DFT results

We ran r²SCAN on orthorhombic HfCrCuS₄ (Imma, no. 74) and found that its elastic tensor component C44 is 50.0 GPa, its elastic tensor component C55 is 43.9 GPa and its elastic tensor component C66 is 33.9 GPa.
When LiGeTe2 (P-1) is calculated with r2SCAN+rVV10, the elastic tensor component C45 is 1.0 GPa, the elastic tensor component C46 is -1.8 GPa and the elastic tensor component C56 is -1.6 GPa.
We ran r2SCAN+U on triclinic FeMg₂TeO₆ (P1, no. 1) and found that its elastic tensor component C24 is -7.1 GPa, its elastic tensor component C25 is 4.7 GPa, its elastic tensor component C26 is -2.6 GPa, its elastic tensor component C34 is -1.2 GPa, its elastic tensor component C35 is 6.6 GPa and its elastic tensor component C36 is -3.6 GPa.
When triclinic CuMn₂P₂O₈ (P-1, no. 2) is calculated with r2SCAN+U, the elastic tensor component C11 is 152 GPa, the elastic tensor component C12 is 69.6 GPa, the elastic tensor component C13 is 66.3 GPa, the elastic tensor component C22 is 125 GPa, the elastic tensor component C23 is 67.5 GPa and the elastic tensor component C33 is 155 GPa.
We ran r²SCAN on SrAl2O4 (C2) and found that its elastic tensor component C44 is 50.4 GPa, its elastic tensor component C55 is 60.2 GPa, its elastic tensor component C66 is 43.3 GPa, its elastic tensor component C15 is 20.8 GPa, its elastic tensor component C25 is 1.9 GPa and its elastic tensor component C35 is 9.7 GPa.
When hexagonal MoI₃ (P6₃/mcm, no. 193) is calculated with r2SCAN+U+rVV10, the elastic tensor component C11 is 22.8 GPa, the elastic tensor component C12 is 5.4 GPa, the elastic tensor component C13 is 4.2 GPa, the elastic tensor component C33 is 44.7 GPa and the elastic tensor component C44 is 2.6 GPa.
When rhombohedral Zn₉Ag₂Mg (R-3m, no. 166) is calculated with r²SCAN, the elastic tensor component C11 is 160 GPa, the elastic tensor component C12 is 57.3 GPa, the elastic tensor component C13 is 53.5 GPa, the elastic tensor component C33 is 172 GPa, the elastic tensor component C44 is 48.7 GPa and the elastic tensor component C14 is 3.6 GPa.
We ran r²SCAN on cerussite (PbCO₃) (Pnma, no. 62) and found that its elastic tensor component C44 is 24.2 GPa, its elastic tensor component C55 is 27.8 GPa and its elastic tensor component C66 is 19.1 GPa.
We ran r²SCAN on monoclinic Ba₂PdP₂O₈ (C2/m, no. 12) and found that its elastic tensor component C46 is 9.6 GPa.
We ran r²SCAN on monoclinic InBiO₃ (C2/c, no. 15) and found that its elastic tensor component C46 is 4.4 GPa.
When Ta4CS5 (C2/m) is calculated with r²SCAN, the elastic tensor component C44 is 65.8 GPa, the elastic tensor component C55 is 52.1 GPa, the elastic tensor component C66 is 61.9 GPa, the elastic tensor component C15 is 8.8 GPa, the elastic tensor component C25 is -12.2 GPa and the elastic tensor component C35 is -20.9 GPa.
When triclinic C₁₆H₆AuCuF₁₀N₂ (P1, no. 1) is calculated with r2SCAN+rVV10, the elastic tensor component C11 is 19.5 GPa, the elastic tensor component C12 is 5.9 GPa, the elastic tensor component C13 is 8.6 GPa, the elastic tensor component C22 is 34.5 GPa, the elastic tensor component C23 is 16.5 GPa and the elastic tensor component C33 is 29.3 GPa.